Simulation summary

r2SCAN meta-GGA gives the recoil ejection of O from the surface of clean Ge(100)-p(2×2) buckled-dimer surface after addition of 1.6 O atoms per nm² (O knocked outward at 0° to the surface normal, starting 0.10 Å below the highest atom, 2 O-Ge bonds to the substrate, 1.28 nm² supercell at 0 K) (remark: Bader's method divides the host's own bonds unreliably) a mean Bader charge on the bonded Ge neighbors before the kick of 0.93 e.